Crystal	Space group	Theory	Result
CsCeS₂	R3̄m, #166	r2SCAN+rVV10 and HSE06	electronic permittivity 4.38; ionic permittivity 6.85; refractive index 2.09; birefringence 0.145; reflectance below the gap 0.125; electronic polarisability 15.9 Å³ per formula unit
Ba(BF₄)(PF₆)	P6̄2m, #189	DFT-HSE06	electronic permittivity 1.82; refractive index 1.35; birefringence 0.003; reflectance below the gap 0.022; electronic polarisability 9.89 Å³ per formula unit
Bi₂O₂(C₄O₄)	C2/m, #12	r2SCAN and r2SCAN+rVV10	electronic permittivity 4.35; ionic permittivity 10.5; refractive index 2.09; birefringence 0.333; reflectance below the gap 0.124; electronic polarisability 20.5 Å³ per formula unit
LuMoO₄	C2/c, #15	PBEsol+U	electronic permittivity 5.58; ionic permittivity 14.8; refractive index 2.36; birefringence 0.197; reflectance below the gap 0.164; electronic polarisability 10.0 Å³ per formula unit
Zr₁₁VO₂₄	P1, #1	DFT-HSE06	electronic permittivity 4.60; refractive index 2.14; birefringence 0.063; reflectance below the gap 0.132; electronic polarisability 54.9 Å³ per formula unit
BaSr₂S₃	P3̄m1, #164	r2SCAN and r2SCAN+rVV10	electronic permittivity 4.36; ionic permittivity 6.68; refractive index 2.09; birefringence 0.004; reflectance below the gap 0.124; electronic polarisability 21.9 Å³ per formula unit
Dion–Jacobson CsNdTa₂O₇	P4/mmm, #123	DFT-HSE06	electronic permittivity 3.72; refractive index 1.93; birefringence 0.065; reflectance below the gap 0.101; electronic polarisability 19.5 Å³ per formula unit
Ag3AsO4	C2/c	DFT-r2SCAN	electronic permittivity 5.05; ionic permittivity 4.57; refractive index 2.25; birefringence 0.065; reflectance below the gap 0.147; electronic polarisability 16.1 Å³ per formula unit